Computed values

* IrSi (space group Pnma), (100) surface, outer planes as cut: Si/Ir2/Si/Si at depths of 0.0/1.0/2.0/2.8 Å, axes: 5.6 × 3.3 × 6.3 Å: optB88-vdW//rev-vdW-DF2 (remark: not checked against measurements) specific surface energy 2.56 J/m²
* scission of SiH$_2$I* into SiHI* and H* on the (100) face of the δ phase of Ni$_2$Si terminated by Ni (axes b < a < c): rev-vdW-DF2 (remark: not checked against measurements; a pose with a barely broken bond is lower) ΔE of reaction with adsorbates at infinite separation 0.19 eV
* gas-phase reaction H2 → 2 H: ωB97M(2)//PBE0-D3(BJ) (remark: not checked against measurements) molar reaction enthalpy at 298 K 431.7 kJ mol⁻¹
* amorphous InGaZnO4 (cooled at 270 K/ps), In atom (neighbours O at 2.09, 2.12, 2.14, 2.25, 2.31 and 2.40 Å; nearest metal Zn at 2.99 Å; 2.75 Å from the defect) at interstitial H (charge 0; as H on metal; nearest metals Zn at 1.7 Å, Zn at 1.9 Å, In at 2.7 Å, Ga at 2.9 Å and Ga at 3.1 Å): r2SCAN (remark: a learned potential made the glass; the structure isn't a minimum in HSE06; this method's Ga and In couplings were 30 to 70% too small in two measured radicals; the isotropic part lacks core polarization; this form is never the stable one in HSE06) ¹¹⁵In isotropic hyperfine coupling constant -56.2 MHz, ¹¹⁵In hyperfine interaction along the principal axis of weakest coupling -54.9 MHz, ¹¹⁵In HFCC (intermediate-magnitude principal component) -56.5 MHz, ¹¹⁵In hyperfine coupling tensor principal component (largest in magnitude) -57.3 MHz
* otherwise H-covered Si(001)-2×1, reaction SiCl4(g) → SiCl3* + Cl* (dissociative adsorption) at neighbouring atoms of two dimers in one row (bare Ge and bare Ge), 2.36 nm² cell: r²SCAN+rVV10 ΔE$_{ZPE}$ of the intrinsic activation barrier (adsorbed state → TS) -0.01 eV, zero-point energy correction to the transition-state energy relative to the separated reactants 0.00 eV, zero-point correction to E$_{ads}$ before reaction 0.01 eV, ZPE correction to the reaction energy, separated reactants → product 0.02 eV
* SiO$_2$(101) surface (α-cristobalite) bearing 4.9 OH/nm² as single silanols, reaction O-SiH(NMe2)2* + H2O + H2O → O-SiH(NMe2)(OH)* + HNMe2 + H2O (co-reactant's ligand exchange; following O-H* + SiH(NMe2)3 → O-SiH(NMe2)2* + HNMe2; the grafted Si is bonded to one O of the surface), surface supercell of 1.63 nm²: rev-vdW-DF2//r²SCAN+rVV10 (remark: not checked against measurements) E$_{coads}$ of both molecules before reaction, negative = bound -1.27 eV, net reaction energy including product desorption, from separated reactants to separated products -0.08 eV, reaction energy at the most stable site found, from separated reactants to separated products -0.42 eV, ΔE$_{rxn}$ from the separated reactants to the adsorbed products, prior to desorption -1.01 eV, total desorption energy of the two gaseous products 0.93 eV
* rutile-phase TiO$_2$ containing 1 Gd in place of Ti and 1 F in place of O per 8 formula units, minimum-energy configuration among those examined, no residual stress, sp. gr. P1, rutile parent-cell axes (a ≤ b): LDA (remark: not checked against measurements) unit-cell dimension a 4.641 Å, cell parameter along the b axis 4.644 Å, c-axis length 3.002 Å, volume per formula unit 32.32 Å³, largest deviation of α, β or γ from 90° 2.6 °
* Al-site Co at the commensurate RuAl(110)/TiN(111) heterointerface, Ti-terminated on the TiN side, interfacial solute density of one atom per 1.64 nm², 13:21 surface cells in coincidence at 11.3°, TiN side strained by 1.7% and -1.2%: RPBE (remark: the same calculation in r2SCAN missed its lab check; an idealized interface, with no sites tried inside the TiN; the conductor would break within itself first) Rice-Wang change in work of separation per solute atom, solute on the TiN fracture surface (negative if embrittling) 2.07 eV
* amorphous In-Ga mixed oxide with a molar In-to-Ga ratio of 2:1, Ga atom (bonded to 4 O; to 5 O without the defect; 2.45 Å from the defect) at interstitial H (charge -1; as H on metal; nearest metals In at 1.9 Å, Ga at 2.4 Å, In at 2.6 Å, Ga at 2.9 Å and In at 3.0 Å): LAK on r²SCAN geometries (remark: such values missed their lab check; a learned potential made the glass; usually not the lowest form at this charge) ⁷¹Ga quadrupole coupling constant (C_Q) -18.1 MHz
* a free-standing (0001) film of 6 cation layers cut from wurtzite (P63mc) ZnO, 2×2 cell, with 2 × (F⁻ added on the positive face and H⁺ added on the negative face) per 36 Å² cell: one-shot HSE06 on r²SCAN+rVV10 orbitals and geometries (remark: not checked against measurements; sensitive to the arrangement of H; the k-mesh can miss a band edge) bulk-referenced electron affinity (positive polarization face) 5.41 eV, electron affinity (EA) based on the bulk conduction band edge, on the face with negative polarisation charge 3.32 eV
* SiH$_2$I$_2$ on TiN(111) with surface NH groups at full coverage in the next nitrogen lattice positions, 1.08 intact molecules per nm²: r²SCAN+rVV10 (remark: not checked against measurements; an idealized termination; at best metastable, as a reacted form is lower in r2SCAN+rVV10) adsorption energy, defined as E(adsorbate/surface) − E(surface) − E(free adsorbate) -0.47 eV
* hydroxylated α-Al$_2$O$_3$(0001) with terminal and bridging OH densities of 5.1 and 5.1 nm⁻², band of the bend of OH bonded to three Al (the higher in wavenumber of 2 such; 7 modes per cell), simulation cell of 1.4 nm²: PBEsol (remark: such values missed their lab check in r2SCAN+rVV10) intensity-weighted mean harmonic frequency 1025 cm⁻¹
* HfCl$_4$ on the 2×1 Ge(100) surface, each dimer half SH- and half H-terminated, with the SH ends all on one side of the row, 0.78 intact molecules per nm²: RPBE-D3//r²SCAN+rVV10 (remark: not checked against measurements) adsorption energy, defined as E(adsorbate/surface) − E(surface) − E(free adsorbate) -0.64 eV
* one Al atom on free-standing graphene with a 21.8° tilt boundary of pentagons and heptagons: HSE06+rVV10 on r²SCAN+rVV10 geometries (remark: not checked against measurements) E$_b$ for penetration through the sheet, from the landing site 5.64 eV
* Mo (space group Im-3m), Ta migration by the vacancy mechanism, path: the lowest for long-range travel, on Mo's site, paired with a vacancy of Mo: PBEsol E$_m$ 1.34 eV
* amorphous Al2O3 on β-Ga2O3(-201), O atom (bonded to 3 Al at 1.78 to 1.99 Å; 1.0 Å into the amorphous Al2O3 from the interface) in a stack: PBEsol ΔSCF on HSE06 geometries (remark: atoms' shifts narrowly missed their lab check; one small model of the interface; the glass has partly ordered; includes this model's interface dipole) shift in the oxygen 1s binding energy from its average in the interior of the beta-Ga$_2$O$_3$ 0.26 eV, initial-state part of the O 1s shift (relative to the mean line inside the β-Ga2O3) -0.59 eV, final-state (screening) part of the O 1s shift (relative to the mean line inside the β-Ga2O3) 0.85 eV
* dimerized Si(100) (2×1) fully covered by OH/H pairs, one per dimer, with the OH groups in line along one side of the row, O atom (in C5H2F6O2; bonded to H and C; accepting an H bond from O, donating an H bond to O) of reacted hexafluoroacetylacetone (enol) (inserted into a surface Si-Si bond), coverage 0.85 × 10¹⁴ cm⁻²: r²SCAN ΔSCF on r²SCAN+rVV10 geometries (remark: its lab check passed, but had no case like this; other products may be lower) BE(O 1s) relative to E$_{vac}$ of the surface prior to adsorption (single-line experimental calibration) 538.28 eV
* β-phase Ga$_2$O$_3$ (C2/m) doped on Ga sites to Nb/(Nb + Ga) = 2.5 at.% (9.5×10²⁰ Nb atoms/cm³), periodic neutral impurity centers of C$_{1h}$ symmetry, 6 O in the first coordination shell, pristine r2SCAN lattice vectors, non-SOC calculation: r2SCAN (remark: not checked against measurements; dopant states pin the Fermi level, so the carrier count is an estimate) theoretical mean energy of the majority-spin in-gap impurity band above the valence band maximum 2.89 eV, theoretical minimum energy E$_{min}$ of the impurity-derived majority-spin gap states (vs. VBM) 2.87 eV, theoretical highest energy of the dopant-induced gap band in the majority spin channel with respect to the VBM 2.90 eV, in-gap impurity band filling (majority spin) 100 %, fraction of the majority-spin in-gap impurity band localized on Nb 79 %, in-gap IB weight on the NN atoms of Nb (majority spin, ↑) 9 %
* IrF(CO)⁺ + CO + 2e⁻ channel in electron ionization of gas-phase IrF(CO)$_2$: CCSD(T)//ωB97X-D3(BJ) (remark: not checked against measurements; includes a large, rough spin-orbit shift) thermochemical onset at 0 K 12.30 eV
* gas-phase reaction ZrCp2(OiPr)2 → ZrCp2(OiPr) + OiPr: ωB97M-V//PBE0-D3(BJ) (remark: not checked against measurements) bond strength as the dissociation enthalpy at T = 298 K 402.8 kJ mol⁻¹, Gibbs free energy change of the reaction at 298 K and 1 bar 340 kJ mol⁻¹, Gibbs free energy change of the reaction at 500 K and 1 bar 295 kJ mol⁻¹, Gibbs free energy change of the reaction at 700 K and 1 bar 251 kJ mol⁻¹
* amorphous Ga-Zn mixed oxide with a molar Ga-to-Zn ratio of 5:1, O atom (bonded to 3 Ga at 1.82 to 1.98 Å), quenched, defect-free, sample ID 1: r²SCAN with semicore states (remark: such values missed their lab check; a learned potential made the glass) ¹⁷O NMR quadrupolar coupling parameter C_Q 4.87 MHz
* hexagonal zirconium diboride (space group P6/mmm), AlB$_2$ structure, sheared on the (0001) plane in the [1$\bar{1}$00] direction, all other stresses zero: PBEsol (remark: the same calculation in r2SCAN missed its lab check; in r2SCAN an instability sets in before the peak) theoretical strength in shear τ$_{th}$ (first local maximum of the Cauchy stress) 43.9 GPa
* H-adsorbed Ir(111) (θ = 23.6 H/nm², initially adsorbate-free surface), removal of one surface atom as IrH(g), cell area 0.76 nm²: RPBE//r²SCAN+rVV10 (remark: not checked against measurements; an upper bound) minimum removal energy over the sites sampled, any ligands coming from the surface 5.13 eV
* Pt(111), with a quarter layer of O in fcc hollows (2×2), reaction Ru(dmbd)(CO)3 → Ru(dmbd)(CO)2* + CO* (dissociative adsorption; dmbd = 2,3-dimethylbutadiene), surface supercell of 1.07 nm²: r²SCAN+rVV10 TS bond length of the Ru–C bond that is cleaved 2.68 Å, ν$_i$(TS), lower bound 43 cm⁻¹
* lutetium-doped GaN, hexagonal BN-like polymorph with planarity enforced, 8.33% cation-site doping, lattice-matched in plane to wurtzite (0001), biaxially strained by 0%, one SQS supercell (Ga$_{44}$Lu$_4$N$_{48}$): LDA (remark: the same calculation in HSE06 missed its lab check) theoretical band-gap energy (counting any defect levels) 2.06 eV
* Mo substituting for Al at the Σ3 (112)[1-10] symmetric tilt grain boundary in CsCl-type RuAl, one solute atom per 0.87 nm²: PBEsol (remark: not checked against measurements) Rice-Wang ΔW$_{sep}$ per solute, no solute migration to a better surface site after cleavage (< 0 embrittling) 1.02 eV
* gas-phase dissociative ionization e⁻ + SiMe(OEt)2 → Si(OEt)2 + CH3⁺ + 2 e⁻: PBE0-D3(BJ)//ωB97X-D3(BJ) (remark: not checked against measurements) thermochemical onset at 0 K 11.83 eV
* bare W(110) versus amorphous SiO2 with 4.1 OH per nm², initial uptake of dichlorobis(cyclopentadienyl)hafnium after the inhibitor acetylacetone (enol) (100 Pa; a full layer wherever it stays), precursor at 10 Pa: transition-state theory on rev-vdW-DF2//r²SCAN+rVV10 (no better than guessing on published processes) (remark: this method missed its lab check on sticking probabilities; first steps on ideal surfaces, not a film's selectivity; one patch of a glass that a learned potential made; the limits are for a further step that takes 1 s or no time; the reference surface relaxed to a lower form; the slab has a lower form; this approach missed its lab check on selectivity; uptake on SiO2 may be too low; uptake on W(110) may be too high) lower limit of log10 of the uptake-rate ratio W(110)/SiO$_2$ at 150 °C -16.5, lower limit of log10 of the uptake-rate ratio W(110)/SiO$_2$ at 250 °C -15.6, lower limit of log10 of the uptake-rate ratio W(110)/SiO$_2$ at 350 °C -15.0, upper bound on log10 of the uptake-rate ratio, W(110) to SiO$_2$, at 150 °C -4.3, upper bound on log10 of the uptake-rate ratio, W(110) to SiO$_2$, at 250 °C -3.2, upper bound on log10 of the uptake-rate ratio, W(110) to SiO$_2$, at 350 °C -2.5
* gas-phase dissociative ionization e⁻ + RhCp(CO)(PH3) → RhCp(PH3)⁺ + CO + 2 e⁻: ωB97M-V//ωB97X-D3(BJ) (remark: not checked against measurements) thermochemical onset at 0 K 8.31 eV
* gas-phase dissociation Nb(OMe)2⁻ → Nb(OMe) + OCH3⁻: ωB97M-V//ωB97X-D3(BJ) (remark: not checked against measurements) dissociation energy D_0 4.23 eV
* Ge in place of one Al atom 4.0 Å below the Al-terminated Al3Ti(110) surface: BEEF-vdW on rescaled rev-vdW-DF2 geometries (remark: the same calculation in rev-vdW-DF2 missed its lab check on pure metals) Ge_Al defect formation energy with chemical potentials from solid Ge and solid Al -0.10 eV
* sinoite (disilicon dinitride oxide), Cu atom occupying a Si lattice site, charge -2, spin 1/2, about C1 symmetry, nucleus: Cu with 1 O at 1.85 Å and 3 N at 1.89 to 2.02 Å, part of the defect and with the most spin: r²SCAN on HSE06 geometries (remark: not checked against measurements) ⁶³Cu NQCC (eQV_zz/h) 87.4 MHz